Calculated properties

* cubic lead titanium oxide, relaxed from Pm-3m: DFT-PBEsol frequency of the lowest Γ-point optical mode (negative values denote imaginary frequencies) -149.7 1/cm, mean electronic dielectric constant ε∞ 8.644 [measured: PbTiO3 (P4mm): electronic permittivity 6.25]
* wurtzite boron monophosphide, biaxially strained by +2% in the (0001) plane, cell otherwise fixed: PBEsol+D3(BJ) mean electronic dielectric constant ε∞ 9.289 [measured: unstrained BP (zinc-blende, F-43m): electronic permittivity 8.2]